{"compound": "trigonal RbKCd2P2", "space_group": "P-3m1", "method": "HSE06", "calculated Eg (direct) [eV]": 1.06, "calculated band gap with SOC [eV]": 1.04}
{"compound": "Cs2NaCmCl6", "space_group": "Fm-3m", "method": "HSE06", "calculated Eg (direct) [eV]": 6.23, "calculated band gap with SOC [eV]": 5.71}
{"compound": "tetragonal DyOI", "space_group": "P4/nmm", "method": "HSE06", "remark": "4f levels left out", "calculated Eg (direct) [eV]": 4.66, "calculated band gap with SOC [eV]": 4.14, "calculated smallest same-k valence-to-conduction gap with SOC [eV]": 4.31}
{"compound": "ClF3", "space_group": "Pnma", "method": "HSE06", "calculated Eg (direct) [eV]": 4.90, "calculated band gap with SOC [eV]": 4.87}
{"compound": "rhombohedral K2PtTe3O12", "space_group": "R-3m", "method": "HSE06", "calculated Eg (direct) [eV]": 2.82, "calculated band gap with SOC [eV]": 2.67, "calculated smallest same-k valence-to-conduction gap with SOC [eV]": 2.67}
{"compound": "rhombohedral SrNiCr2O8", "space_group": "R-3", "method": "HSE06", "calculated Eg (direct) [eV]": 3.67}
{"compound": "tetragonal Cs3ZnF5", "space_group": "I4/mcm", "method": "HSE06", "calculated Eg (direct) [eV]": 6.49, "calculated band gap with SOC [eV]": 6.49}
{"compound": "orthorhombic C7H7CuINO", "space_group": "P2_12_12_1", "method": "HSE06", "calculated Eg (direct) [eV]": 1.49, "calculated band gap with SOC [eV]": 1.43, "calculated smallest same-k valence-to-conduction gap with SOC [eV]": 1.43}
{"compound": "SrRhTeO6", "space_group": "P-31c", "method": "HSE06", "calculated Eg (direct) [eV]": 1.89}
{"compound": "BiInO3", "space_group": "R3c", "method": "GW (G0W0@r2SCAN)", "calculated Eg (direct) [eV]": 4.74, "quasiparticle weight at the valence band maximum": 0.76, "Z_CBM": 0.81, "calculated band gap with SOC [eV]": 4.07, "calculated smallest same-k valence-to-conduction gap with SOC [eV]": 4.30}
{"compound": "AgAl(SeO4)2", "space_group": "P-3", "method": "HSE06", "calculated Eg (direct) [eV]": 4.56, "calculated band gap with SOC [eV]": 4.40, "calculated smallest same-k valence-to-conduction gap with SOC [eV]": 4.40}
{"compound": "CuNpF6", "space_group": "P-1", "method": "r2SCAN", "calculated Eg (direct) [eV]": 0.84, "calculated band gap with SOC [eV]": 0.63}